HSE gives the (110) surface of Rb2NaRuF6 [Fm-3m] (9.0 Å film) a calculated band-gap energy of 2.11 eV.

GGA-PBEsol gives the (100) surface of LaRuPdSi2 [I-4m2] (12.3 Å film) a near-Fermi-level density of states (DOS, window half-width ≈ 0.2 eV) of 0.525 states/eV per atom.

HSE12s predicts that N at the O position (site 3 of 8) in NbTi3O8 [#8] (1-in-24 replacement) has a near-Fermi-level density of states (DOS, window half-width ≈ 0.4 eV) of 0.212 states/eV per atom.

HSE06+D3(BJ) gives a sheet of NbTi2Sn2S10 [#12] (1-layer) a calculated band-gap energy of 0.00 eV.